Si substituting for Ni at the Σ9 (221)[1-10] symmetric tilt grain boundary in CsCl-type NiAl, one solute atom per 0.74 nm² by DFT-PBEsol (remark: not checked against measurements; the cut leaves faces that lie above the crystal's plain ones) → free-surface minus interface segregation energy per solute atom (Rice-Wang, negative = embrittling), with the solute at its as-cleaved surface site -1.06 eV
P substituting for Al at the coincidence interface of Al3Sc(111) with two sheets of graphene, solute coverage of one atom per 0.87 nm², surface unit cells matched 3:16, relative rotation 30°, 1.8% and 1.8% strain on graphene by r²SCAN+rVV10 (remark: the same calculation in r2SCAN missed its lab check; an idealized interface, with no sites tried inside the graphene) → solute-induced change in the work of separation per solute atom in the Rice-Wang model, solute on the Al3Sc side after fracture (negative = embrittling) 0.02 eV, solute-induced change in the work of separation per unit area, with the solute left on the Al3Sc fracture surface 0.00 J/m2
N at the Cu/TiN coincidence phase boundary with (111) planes facing each other and Ti-terminated TiN, 1 solute per 0.66 nm², 4:3 surface unit cell match, twist angle 30°, TiN strain -2.4% and -2.4% by DFT-r2SCAN (remark: this method missed its lab check; an idealized interface, with no sites tried inside the TiN; the conductor would break within itself first) → Rice-Wang embrittlement energy per solute atom, signed negative for embrittlers and positive for cohesion enhancers, solute ending up on the Cu fracture surface 2.45 eV, change in work of separation per unit area (solute on the Cu fracture surface) 0.59 J/m2
Ta at the coincidence interface of Ir(111) with Ti-terminated TiN(111), one solute atom per 1.02 nm², matched at 16:13 surface cells, rotated by 13.9°, TiN strained by 0.8% and 0.8% by RPBE (remark: the same calculation in r2SCAN missed its lab check; an idealized interface, with no sites tried inside the TiN; the conductor would break within itself first) → solute-induced change in the work of separation per solute atom in the Rice-Wang model, solute on the TiN side after fracture (negative = embrittling) 4.12 eV